Computed values

DFT-r2SCAN predicts that a Co-for-In substitution in zincblende indium phosphide (space group No. 216) (q = -1, 3 unpaired spins) has an off-center displacement of Co of 0.01 Å.
DFT-r2SCAN gives a Co-for-Al substitution in B3 aluminum phosphide (q = -1, 3 unpaired spins) an off-center displacement of Co of 0.00 Å.
DFT-r2SCAN predicts that Co on Ga's site in zinc-blende GaP (space group F-43m) (charge -1, 3 unpaired electrons) has an off-center displacement of Co of 0.00 Å.
DFT-r2SCAN predicts that a Co-for-B substitution in c-boron nitride (q = -1, 3 unpaired spins) has an off-center displacement of Co of 0.00 Å.
DFT-r2SCAN gives a Co-for-Ga substitution in zincblende gallium arsenide (q = -1, 3 unpaired spins) an off-center displacement of Co of 0.01 Å.
DFT-r2SCAN predicts that a Co-for-Al substitution in w-aluminum nitride (q = -1, 3 unpaired spins) has an off-center displacement of Co of 0.02 Å.
DFT-r2SCAN predicts that a Co-for-C substitution in 4H-silicon carbide (4H polytype, Co displaced from the quasi-cubic C site into a vacancy-interstitial-like configuration, q = -1) has an off-center displacement of Co of 1.59 Å.